Crystal & Space group & Functional & Reduction in cohesive energy by diffusion Monte Carlo [eV atom⁻¹] \\
\hline
As$_{2}$Se$_{3}$ & P-3m1, no. 164 & derived from diffusion Monte Carlo on cohesion (with LDA's fixed nodes, against r2SCAN+rVV10) & 0.23 \\
BaCa$_{2}$P$_{2}$ (barium calcium phosphide) & P-3m1, no. 164 & derived from diffusion Monte Carlo on cohesion (with LDA's fixed nodes, against r2SCAN+rVV10) & 0.30 \\
BrH$_{4}$N phase IV & - & derived from diffusion Monte Carlo on cohesion (with LDA's fixed nodes, against r2SCAN+rVV10) & -0.02 \\
HScSe & P-6m2, no. 187 & derived from diffusion Monte Carlo on cohesion (with LDA's fixed nodes, against r2SCAN+rVV10) & 0.21 \\
ZrI2 & R3m & derived from diffusion Monte Carlo on cohesion (with LDA's fixed nodes, against r2SCAN+rVV10) & 0.02 \\
SbTeI & P3m1 & derived from diffusion Monte Carlo on cohesion (with LDA's fixed nodes, against r2SCAN+rVV10) & 0.20 \\
BeBr2 & Ibam & derived from diffusion Monte Carlo on cohesion (with LDA's fixed nodes, against r2SCAN+rVV10) & 0.12 \\
NiAs-type BeSe & - & derived from diffusion Monte Carlo on cohesion (with LDA's fixed nodes, against r2SCAN) & 0.17 \\